DFT results

Al(N(CH3)2)(CH3)2 adsorbed on Al/Sc-terminated Al3Sc(111) was studied in detailed balance with unit sticking on optB88-vdW//rev-vdW-DF2 (remark: the same calculation in rev-vdW-DF2 missed its lab check on binding energies), where its log10 k_des (s⁻¹) at 200 °C equals 1.9, its log10 k_des (s⁻¹) at 300 °C equals 4.9 and its log10 k_des (s⁻¹) at 400 °C equals 7.0. SiCl4 adsorbed on bare Si₀.₅Ge₀.₅(100) slab whose surface dimers are buckled with p(2×2) periodicity (supercell area of 1.22 nm²) was studied in HSE06-D3(BJ)//r²SCAN+rVV10 (remark: not checked against measurements; one random arrangement of the alloy), where its energy change on adsorption of the intact molecule (negative if bound) equals -0.66 eV. Within DFT (LDA), Al-doped wurtzite Ga₀.₇₅Sc₀.₂₅N with Al on 50% of cation sites (zero stress, one Al₂₄Sc₁₂Ga₁₂N₄₈ special quasirandom structure (SQS)) (remark: not checked against measurements) is found to have an electromechanical coupling coefficient k_t² of 14.5 %. The removal of one surface atom as SiF4(g) on initially pristine α-quartz SiO₂(0001) siloxane surface in which 3.5 oxygen atoms per nm² have each been exchanged for 2 F (cell area 1.44 nm²) was studied in r²SCAN+rVV10 (remark: not checked against measurements; a rebuilt layer, which a real surface needn't reach; an upper bound), where its lowest removal energy found among the sites, with any ligands supplied by the surface equals 7.43 eV. a single gas-phase pair of neutral Kr and Rb atoms (lowest-energy electronic solution found, vs. two non-interacting atoms) was studied in scalar-relativistic LDA (remark: not checked against measurements), where its interaction energy at a separation of 1.3 Å equals 66.05 eV, its interaction energy at a separation of 1.4 Å equals 47.96 eV, its interaction energy at a separation of 1.5 Å equals 35.14 eV, its interaction energy at a separation of 1.6 Å equals 25.58 eV, its interaction energy at a separation of 1.8 Å equals 13.52 eV and its interaction energy at a separation of 2 Å equals 7.019 eV. SiI₃OCH(CH₂N(CH₃)₂)(CH₃) adsorbed on a nickel/silicon-terminated NiSi(111) slab was studied in r²SCAN+rVV10//rev-vdW-DF2 (remark: the same calculation in rev-vdW-DF2 missed its lab check), where its adsorbate binding energy (negative = attractive) equals -1.99 eV and its formation energy (against CH4(g), NH3(g), H2O(g), SiH4(g), HI(g) and H2(g)) equals 0.08 eV. Pt on Cu's site in CuAl2 (space group I4/mcm) (rich limits set by the pure elements or spontaneous vacancies, ignoring other compounds) was studied in optB86b-vdW on r²SCAN geometries (remark: not checked against measurements), where its E_sol(Pt), Cu-rich, μ_Pt = E_bulk(Pt) equals -1.68 eV and its E_sol(Pt), Al-rich, μ_Pt = E_bulk(Pt) equals -2.16 eV. Within harmonic transition-state theory on optB88-vdW//rev-vdW-DF2, the reaction Ir(CH2CHCH2)2* + O* → Ir(CH2CHCH2)* + CH2CH(CH2)O* on Ir(211) (remark: the same calculation in rev-vdW-DF2 missed its lab check on barriers; only an estimate, as no saddle converged) is found to have a common logarithm of the rate constant of the forward reaction in s⁻¹ per site, at 200 °C and unit coverages of -13.0, a common logarithm of the rate constant of the forward reaction in s⁻¹ per site, at 300 °C and unit coverages of -8.3, a common logarithm of the rate constant of the forward reaction in s⁻¹ per site, at 400 °C and unit coverages of -5.0 and a base-10 logarithm of the per-site reverse rate constant in s⁻¹ at 300 °C and unit coverages of -0.6. A Hf atom (bonded to 8 O at 2.07 to 2.51 Å; 1.1 Å into the orthorhombic Hf0.5Zr0.5O2 from the interface) in a stack of orthorhombic Hf0.5Zr0.5O2(100) on amorphous SiO2 was studied in DFT-HSE06 (remark: one small model of the interface; the alloy is an ordered stand-in), where its ground-state IAO charge of Hf equals 1.64 e. cleavage of the RuI–CO bond in gas-phase RuI(CO) was studied in r²SCAN-D4//ωB97X-D3(BJ) (remark: not checked against measurements; a ground state's spin is unsure), where its 0 K bond dissociation energy equals 2.24 eV. CH₃NH₂(ads) → CH₂NH₂(ads) + H(ads) on RhAl(110) with mixed Al/Rh termination was studied in r²SCAN+rVV10//rev-vdW-DF2 (remark: the same calculation in rev-vdW-DF2 missed its lab check), where its forward barrier Ea,fwd, referenced to the adsorbed reactant equals 0.90 eV and its transition-state level on the energy profile, with the gas-phase reactant as zero equals -0.25 eV. the gas-phase reaction Hf(NMe2)3(OEt) → Hf(NMe2)3 + OEt was studied in CCSD(T)//PBE0-D3(BJ) (remark: not checked against measurements), where its bond dissociation enthalpy (BDE) at 298 K equals 516.6 kJ/mol.